bilayer of GaSe-type GaInS2 (S-In-Ga-S from the bottom) on PtSe2 in AbC AbbA stacking, stacking listed bottom to top, anions in uppercase, layers strained to a common in-plane lattice constant by optB86b-vdW (remark: not checked against measurements) -> valence band edge E_v relative to the vacuum above the top surface -5.321 eV, E_CBM − E_vac (top side) -4.287 eV
bilayer WSSe with the S–S interface (Se–W–S/S–W–Se) and AbA BcB stacking, compressive normal stress of 8 GPa across the layers, letters run bottom to top, capital letters denote anions by rev-vdW-DF2 with spin-orbit coupling (remark: not checked against measurements) -> Γ-point valence band edge referenced to the upper vacuum level -4.376 eV, contribution of layer 1 from the bottom to the valence band maximum 45 %, contribution of layer 2 from the bottom to the valence band maximum 55 %, E_CBM(0.55 Γ→K) − E_vac (top side) -3.846 eV, layer-projected weight of the conduction band minimum (CBM) on layer 1 from the bottom 75 %, layer-projected weight of the conduction band minimum (CBM) on layer 2 from the bottom 25 %
SnSSe(Se-Sn-S)/SnS2 in AbC AbC stacking, SnSSe on top and its atoms listed from the bottom, stacking listed bottom to top, anions in uppercase, layers strained to a common in-plane lattice constant by rev-vdW-DF2 (remark: not checked against measurements) -> valence band edge E_v relative to the vacuum above the top surface -6.390 eV, E_CBM − E_vac (top side) -5.718 eV
parallel-stacked bilayer WSi2N4 (AbBcBbA BcCaCcB), compressive normal stress of 1 GPa across the layers, letters run bottom to top, capital letters denote anions by optB86b-vdW (remark: not checked against measurements) -> valence band edge E_v relative to the vacuum above the top surface -5.106 eV, E_CBM − E_vac (top side) -3.224 eV
a bilayer of α-In2Se3-type Al2Se3 (fourfold side up) on α-In2Se3-type Al2Se3 (fourfold side down) in AbBcA CaBbC stacking, sites lettered from the bottom, anions in capitals by HSE06 on r2SCAN+rVV10 geometries (remark: not checked against measurements) -> E_VBM − E_vac(top) at 0.24 of the way from Γ to M -5.129 eV, contribution of layer 1 from the bottom to the valence band maximum 50 %, contribution of layer 2 from the bottom to the valence band maximum 50 %, E_C(M) − E_vac,top -2.829 eV, layer-projected weight of the conduction band minimum (CBM) on layer 1 from the bottom 50 %, layer-projected weight of the conduction band minimum (CBM) on layer 2 from the bottom 50 %
a 5-layer stack of H-MoTe2 in AbA BcB CaC AbA CaC stacking, sites lettered from the bottom, anions in capitals by rev-vdW-DF2 (remark: not checked against measurements) -> valence band edge E_v relative to the vacuum above the top surface -4.973 eV, E_CBM − E_vac (top side) -4.195 eV
ZrS2 monolayer supported on a polar α-In2Se3-like In2Te3 monolayer, 2×2 overlayer on a (√3×√3)R30° polar substrate strained to fit, tetrahedral side up, substrate P↑ (toward ZrS2) by rev-vdW-DF2 (remark: not checked against measurements; rough, as the gap is nearly or fully closed) -> valence band edge E_v relative to the vacuum above the top surface -5.449 eV, E_CBM − E_vac (top side) -5.521 eV
a bilayer of SnSSe (S-Sn-Se from the bottom) in AbC BcA stacking, sites lettered from the bottom, anions in capitals by r2SCAN+rVV10 (remark: not checked against measurements) -> Γ-point valence band edge referenced to the upper vacuum level -6.109 eV, contribution of layer 1 from the bottom to the valence band maximum 100 %, contribution of layer 2 from the bottom to the valence band maximum 0.00 %, E_C(M) − E_vac,top -5.186 eV, layer-projected weight of the conduction band minimum (CBM) on layer 1 from the bottom 20 %, layer-projected weight of the conduction band minimum (CBM) on layer 2 from the bottom 80 %
bilayer of GaSe-type GaInS2 (S-Ga-In-S from the bottom) on ZrS2 in AbC BccB stacking, stacking listed bottom to top, anions in uppercase, layers strained to a common in-plane lattice constant by LDA (remark: not checked against measurements) -> valence band edge E_v relative to the vacuum above the top surface -6.669 eV, E_CBM − E_vac (top side) -5.887 eV
an α-In2Se3-type monolayer of AlInSe3 (Se-Al-Se-In-Se from the bottom), relaxed from a polar start, fourfold metal below and sixfold above by r2SCAN+rVV10 (remark: not checked against measurements; another form is lower than the polar one) -> E_VBM − E_vac(top) at 0.12 of the way from Γ to M -6.530 eV, conduction band minimum at Γ relative to the top vacuum level -5.008 eV
bilayer of MoSiGeN4 (N-Ge-N-Mo-N-Si-N from the bottom) on WSi2N4 in AbBcBbA BcCaCcB stacking, stacking listed bottom to top, anions in uppercase, layers strained to a common in-plane lattice constant by optB86b-vdW (remark: not checked against measurements) -> valence band edge E_v relative to the vacuum above the top surface -4.543 eV, E_CBM − E_vac (top side) -3.910 eV
two-layer ZrSSe-on-GaSe stack in AbbA BcA order, Se-Zr-S from the bottom within ZrSSe, stacking listed bottom to top, anions in uppercase, layers strained to a common in-plane lattice constant by rev-vdW-DF2 (remark: not checked against measurements) -> valence band edge E_v relative to the vacuum above the top surface -5.923 eV, E_CBM − E_vac (top side) -5.308 eV
5-layer MoSe2 stacked AbA BcB CaC BcB CaC from bottom to top, stacking notation starts at the bottom, capitals mark anions by HSE06 on r2SCAN+rVV10 geometries (remark: not checked against measurements) -> Γ-point valence band edge referenced to the upper vacuum level -5.450 eV, contribution of layer 1 from the bottom to the valence band maximum 3 %, contribution of layer 2 from the bottom to the valence band maximum 22 %, contribution of layer 3 from the bottom to the valence band maximum 42 %, contribution of layer 4 from the bottom to the valence band maximum 27 %, contribution of layer 5 from the bottom to the valence band maximum 6 %
PtSe2-supported SnSSe layer (S-Sn-Se upward) in AbC BaC registry, stacking listed bottom to top, anions in uppercase, layers strained to a common in-plane lattice constant by rev-vdW-DF2 with spin-orbit coupling (remark: not checked against measurements) -> VBM relative to the vacuum level above (at 0.31 of the way from Γ to K) -5.488 eV, contribution of layer 1 from the bottom to the valence band maximum 86 %, contribution of layer 2 from the bottom to the valence band maximum 14 %, E_C(M) − E_vac,top -5.267 eV, layer-projected weight of the conduction band minimum (CBM) on layer 1 from the bottom 8 %, layer-projected weight of the conduction band minimum (CBM) on layer 2 from the bottom 92 %
α-In2Se3-type monolayer Ga2SSe2 (S-Ga-Se-Ga-Se, bottom to top), polar starting point (bottom metal in tetrahedra, top metal in octahedra), relaxed by r2SCAN+rVV10 (remark: not checked against measurements) -> E_VBM − E_vac(top) at 0.28 of the way from Γ to M -6.225 eV, conduction band minimum at Γ relative to the top vacuum level -5.109 eV
monolayer boron phosphide on a polar monolayer of α-In2Se3-type Ga2S3, 2×2 on √3×√3 cells, rotated by 30°, the polar layer strained to fit, the polar layer's dipole away from boron phosphide, which lies on its sixfold side by HSE06 on r2SCAN+rVV10 geometries (remark: not checked against measurements) -> valence band top relative to E_vac on the upper side, at the folded-zone K point of the supercell -5.470 eV, contribution of layer 1 from the bottom to the valence band maximum 4 %, contribution of layer 2 from the bottom to the valence band maximum 96 %, vacuum-aligned CBM (top-surface vacuum, supercell Γ) -5.018 eV, layer-projected weight of the conduction band minimum (CBM) on layer 1 from the bottom 100 %, layer-projected weight of the conduction band minimum (CBM) on layer 2 from the bottom 0.00 %
bilayer of H-WSTe (S-W-Te from the bottom) on H-WSTe (Te-W-S from the bottom) in AbA BaB stacking, stacking notation starts at the bottom, capitals mark anions by r2SCAN+rVV10 (remark: not checked against measurements) -> Γ-point valence band edge referenced to the upper vacuum level -3.809 eV, contribution of layer 1 from the bottom to the valence band maximum 50 %, contribution of layer 2 from the bottom to the valence band maximum 50 %, E_CBM(0.56 Γ→K) − E_vac (top side) -3.133 eV, layer-projected weight of the conduction band minimum (CBM) on layer 1 from the bottom 50 %, layer-projected weight of the conduction band minimum (CBM) on layer 2 from the bottom 50 %
monolayer CuSbP2S6 in the CuInP2S6 structure, polarization up, relaxed from polar initial positions by r2SCAN+rVV10 (remark: not checked against measurements; another form is lower than the polar one) -> E_VBM − E_vac(top) at 0.53 of the way from Γ to M -5.788 eV, E_CBM(K) − E_vac (top side) -3.813 eV
SnS-type PbSnSSe monolayer with an upper Sn–S sublayer and a lower Pb–Se sublayer, optimized after seeding polar displacements by LDA (remark: not checked against measurements) -> valence band edge E_v relative to the vacuum above the top surface -4.803 eV, E_CBM − E_vac (top side) -3.693 eV
parallel AbC BcA-stacked bilayer ZnBr2 (CdI2-type), stacking notation starts at the bottom, capitals mark anions by LDA (remark: not checked against measurements) -> valence band edge E_v relative to the vacuum above the top surface -6.991 eV, E_CBM − E_vac (top side) -3.864 eV
an NbOI2-type monolayer of NbOCl2, at -1% biaxial strain, relaxed from a polar start by PBEsol (remark: not checked against measurements) -> valence band edge E_v relative to the vacuum above the top surface -5.923 eV, E_CBM − E_vac (top side) -5.233 eV
monolayer TiOCl2 in the NbOI2 structure, optimized after seeding polar displacements by PBEsol with spin-orbit coupling (remark: not checked against measurements) -> E_VBM − E_vac,above at k = 0.50·ΓX -7.593 eV, conduction band minimum at Γ relative to the top vacuum level -5.614 eV
PtSSe (Se-Pt-S from the bottom) on HfS2 bilayer in AbC BcA stacking, stacking listed bottom to top, anions in uppercase, layers strained to a common in-plane lattice constant by HSE06 on r2SCAN+rVV10 geometries (remark: not checked against measurements) -> Γ-point valence band edge referenced to the upper vacuum level -6.974 eV, contribution of layer 1 from the bottom to the valence band maximum 0.00 %, contribution of layer 2 from the bottom to the valence band maximum 100 %, E_C(M) − E_vac,top -5.721 eV, layer-projected weight of the conduction band minimum (CBM) on layer 1 from the bottom 100 %, layer-projected weight of the conduction band minimum (CBM) on layer 2 from the bottom 0.00 %
AlS/HfS2 bilayer with AlS in the GaSe structure on top, antiparallel, AbC AccA stacking, stacking listed bottom to top, anions in uppercase, layers strained to a common in-plane lattice constant by optB86b-vdW (remark: not checked against measurements) -> valence band edge E_v relative to the vacuum above the top surface -6.276 eV, E_CBM − E_vac (top side) -5.305 eV
bilayer of GaSe-type GaInS2 (S-In-Ga-S from the bottom) on SnSe2 in AbC AbbA stacking, stacking listed bottom to top, anions in uppercase, layers strained to a common in-plane lattice constant by r2SCAN+rVV10 (remark: not checked against measurements) -> E_VBM − E_vac(top) at 0.24 of the way from Γ to M -5.866 eV, contribution of layer 1 from the bottom to the valence band maximum 100 %, contribution of layer 2 from the bottom to the valence band maximum 0.00 %, E_C(M) − E_vac,top -4.828 eV, layer-projected weight of the conduction band minimum (CBM) on layer 1 from the bottom 97 %, layer-projected weight of the conduction band minimum (CBM) on layer 2 from the bottom 3 %
α-In2Se3-type monolayer In2Se2Te (Se-In-Se-In-Te, bottom to top), reversed form, fourfold metal above, in the cell of the polar form with fourfold metal below by r2SCAN (remark: not checked against measurements) -> valence band edge E_v relative to the vacuum above the top surface -5.301 eV, E_CBM − E_vac (top side) -3.558 eV
a bilayer of boron phosphide on MoSSe (S-Mo-Se from the bottom) in AbA Bc stacking, sites lettered from the bottom, anions in capitals, strained to a common lattice by optB86b-vdW (remark: not checked against measurements) -> valence band edge E_v relative to the vacuum above the top surface -5.325 eV, E_CBM − E_vac (top side) -4.422 eV
AbbA BaaB bilayer of GaSe-type Ga2SSe with an Se/Se interface, atomic planes S-Ga-Ga-Se-Se-Ga-Ga-S from the bottom, stacking notation starts at the bottom, capitals mark anions by optB86b-vdW (remark: not checked against measurements) -> valence band edge E_v relative to the vacuum above the top surface -6.006 eV, E_CBM − E_vac (top side) -4.291 eV
parallel bilayer of H-WTe2 on ZrS2 in AbC BcB stacking, stacking listed bottom to top, anions in uppercase, layers strained to a common in-plane lattice constant by r2SCAN+rVV10 (remark: not checked against measurements; rough, as the gap is nearly or fully closed) -> E_VBM(K) − E_vac (top side) -4.962 eV, contribution of layer 1 from the bottom to the valence band maximum 0.00 %, contribution of layer 2 from the bottom to the valence band maximum 100 %, E_C(M) − E_vac,top -4.968 eV, layer-projected weight of the conduction band minimum (CBM) on layer 1 from the bottom 98 %, layer-projected weight of the conduction band minimum (CBM) on layer 2 from the bottom 2 %
a bilayer of PtSSe (Se-Pt-S from the bottom) on SnS2 in AbC BcA stacking, sites lettered from the bottom, anions in capitals, strained to a common lattice by HSE06 on r2SCAN+rVV10 geometries (remark: not checked against measurements) -> VBM relative to the vacuum level above (at 0.41 of the way from Γ to K) -6.951 eV, contribution of layer 1 from the bottom to the valence band maximum 3 %, contribution of layer 2 from the bottom to the valence band maximum 97 %, E_C(M) − E_vac,top -5.691 eV, layer-projected weight of the conduction band minimum (CBM) on layer 1 from the bottom 98 %, layer-projected weight of the conduction band minimum (CBM) on layer 2 from the bottom 2 %
SnSSe(Se-Sn-S)/ZrSe2 in AbC AbC stacking, SnSSe on top and its atoms listed from the bottom, stacking listed bottom to top, anions in uppercase, layers strained to a common in-plane lattice constant by rev-vdW-DF2 (remark: not checked against measurements) -> valence band edge E_v relative to the vacuum above the top surface -6.089 eV, E_CBM − E_vac (top side) -5.797 eV
a bilayer of GaSe-type GaInTe2 (Te-Ga-In-Te from the bottom) in AbbA BccB stacking, sites lettered from the bottom, anions in capitals by rev-vdW-DF2 (remark: not checked against measurements) -> valence band edge E_v relative to the vacuum above the top surface -5.271 eV, E_CBM − E_vac (top side) -4.510 eV